With HSE06 hybrid DFT, we obtain for Al on B's site next to C on B's site in h-BN (space group P63/mmc) (at the measured lattice, charge 0, spin 1/2, about C1 symmetry, nucleus: B with 3 N at 1.43 to 1.44 Å, 2.47 Å from the atom with the most spin) (remark: in a test radical the isotropic part was over 25% off the all-electron value) a principal ¹¹B hyperfine value (smallest in size) of -0.62 MHz, a principal ¹¹B hyperfine value (middle in size) of 1.56 MHz, a principal ¹¹B hyperfine value (largest in size) of 6.05 MHz and a core-polarization part of the isotropic ¹¹B hyperfine coupling of -3.28 MHz.